Crystal  Space group  Case  Functional  Remark  Result  measured
TiVCr2N4  Pmm2  -  DFT-PBEsol  doubtful  a 2.953 Å; length of lattice vector b 4.109 Å; cell parameter along the c axis 5.713 Å; ρ_calc 6.201 g/cm3; ⟨dNN⟩ 2.032 Å; shortest Cr–neighbor distance in the first coordination shell 2.010 Å  -
Co2VSi2  I4/mmm  constrained to the Co2ZrSi2 lattice  PET-OMat-S (machine-learned potential)  -  Hill-averaged shear modulus GH 49.61 GPa; Hill-averaged Young's modulus 130.4 GPa; elastic stiffness constant C11 185.8 GPa; elastic stiffness constant C12 48.03 GPa; elastic stiffness constant C13 91.04 GPa; elastic stiffness constant C33 259.2 GPa  -
ordered MgTe0.5S2.5  C2/c  -  DFT (r2SCAN)  -  ρ_calc 3.187 g/cm3; ⟨dNN⟩ 2.397 Å; a 12.09 Å; length of lattice vector b 6.686 Å; cell parameter along the c axis 8.871 Å; β (conventional cell) 102.1 deg  -
CaAuP  I-4m2  -  hybrid DFT (HSE06)  -  elastic stiffness constant C33 162.8 GPa; elastic stiffness constant C44 22.39 GPa; Poisson's ratio (Hill) 0.337; polycrystalline longitudinal sound velocity 4.114 km s⁻¹; S-wave velocity of the polycrystalline material 2.040 km s⁻¹; Debye temperature from elastic constants 245.6 K  -
TlSe-type InGaTe2  I4/mcm  +3% uniaxial strain along [100], other dimensions held  DFT (r2SCAN)  -  ⟨dNN⟩ 2.841 Å; shortest Te–neighbor distance in the first coordination shell 2.657 Å; longest Te–X distance (X = first-shell neighbor) 2.657 Å  -
KGa6  Pm-3m  -  DFT (LDA)  -  density of states within about 0.2 eV of the Fermi energy 0.389 states/eV per atom  -
SrCuOF  P4/nmm  -  BLYP+D3(BJ)  -  average volume per atom 13.8 Å³ per atom  -
InSnCu2  P-3m1  ordered P-3m1 structure with 75% unlike-atom pairs  DFT (LDA)  -  average volume per atom 17.5 Å³ per atom  -
SrCa3O12  C2  -  DFT-PBEsol  -  reflectivity at 589 nm 10.35 %; real refractive index (589 nm) 1.949; extinction coefficient k at 589 nm 0.000; real refractive index (193 nm) 2.220; extinction coefficient k at 193 nm 0.459  -
Sn6GeSi5  P3m1  +0.75% biaxial strain in the (11-20) plane  DFT (r2SCAN)  -  E_strain 1.146 meV atom⁻¹; average in-plane stress (tensile positive) 0.934 GPa  -
Ag2CdSiS3Te  Pc  -  DFT-PBEsol  -  energy relative to the Cm ordering 1.254 meV atom⁻¹  -
AsS2  Pa-3  -  LDA (VWN)  -  density of states within about 0.4 eV of the Fermi energy 0.701 states/eV per atom  -
IrCo3Ni  Imm2  +1% isotropic strain within the (010) plane  PBEsol+DMFT  -  largest persistent d-electron local moment in the paramagnet 0.885 μ_B; largest instantaneous d-shell magnetic moment 1.643 μ_B; QP mass enhancement 2.029  -
MgAl2HfO6  P-3m1  -  rev-vdW-DF2  -  average electron effective mass 1.58 m_0  -
Sb3Cl14Br  I4/m  constrained to the P3Cl14Br lattice  hybrid DFT (HSE06)  -  ⟨dNN⟩ 2.360 Å; average distance from the Sb site to the atoms in its nearest-neighbour shell 2.306 Å  -
MgZn3W4Se16  C2  -  DFT-PBEsol  -  average volume per atom 23.5 Å³ per atom  -
Sb4TeSe3Cl4  P3m1  -0.8% isotropic strain within the (0001) plane  r2SCAN+D3(BJ)  doubtful: two programs disagree under rVV10  hole effective mass mh* harmonically averaged over directions 1.216 m_0  -
Pb2SnTiO6  P4mm  -  DFT-PBEsol  -  bulk modulus B0 122 GPa  -
NbO  I-4m2  -  rSCAN  -  density of states within about 0.4 eV of the Fermi energy 0.626 states/eV per atom  -
Mg2TaN3  Cmce  -  PET-OMat-S (machine-learned potential)  -  softest optical mode frequency at q = 0 (negative if unstable) -168.5 cm⁻¹  -
Fe2ZrGe2  I4/mmm  -  PET-OMat-S (machine-learned potential)  -  elastic stiffness constant C44 67.42 GPa; Poisson's ratio (Hill) 0.351; polycrystalline longitudinal sound velocity 5.353 km s⁻¹; S-wave velocity of the polycrystalline material 2.565 km s⁻¹; Debye temperature from elastic constants 348.4 K  -
Mg2SnSiN4  I-42m  at 1.5 GPa  hybrid DFT (HSE06)  -  a 4.486 Å; cell parameter along the c axis 9.449 Å; ρ_calc 4.391 g/cm3; ⟨dNN⟩ 1.872 Å; shortest Sn–neighbor distance in the first coordination shell 2.072 Å; longest Sn–X distance (X = first-shell neighbor) 2.072 Å  -
La2NiO4  Cmce  -  PBEsol+DMFT  -  largest persistent d-electron local moment in the paramagnet 1.837 μ_B; largest instantaneous d-shell magnetic moment 1.888 μ_B  -
orthorhombic tridymite (SiO2)  C2221  strained +3.6% in shear between [001] and [100]  N12  doubtful  hole effective mass mh* harmonically averaged over directions 1.969 m_0  -
Cs3RbOI2  Immm  -  PET-OMat-S (machine-learned potential)  -  average volume per atom 47.5 Å³ per atom  -
C2H4N2O2  P21/c  at 3 GPa  HSE06+D3  -  average electron effective mass 1.11 m_0  -
Mn2FePtNi8  Cm  +0.8% biaxial strain in the (100) plane  DFT-PBEsol  -  average volume per atom 11.3 Å³ per atom  -
ordered Ta0.5Nb0.5Pd3  P-6m2  -2% isotropic strain within the (11-20) plane  WC  -  calculated band gap 0.00 eV  -
Hf2Sn2S7Se  P3m1  -  rVV10  without LO-TO splitting  highest phonon wavenumber at q = 0 (without LO–TO splitting) 331 cm⁻¹  -
POBr3  Pmn21  -  DD-PBE0  -  calculated band gap 6.75 eV  -
InGa5AsSb5  P3m1  -  r2SCAN-L  -  average volume per atom 28.9 Å³ per atom  -
wurtz-kesterite Ag2ZnSiS4  -  uniaxial strain ∥ [001]: +0.5%  hybrid DFT (HSE06)  -  calculated band gap 2.96 eV  unstrained Ag2ZnSiS4 (monoclinic, Pc): band gap = 3.28 eV (direct)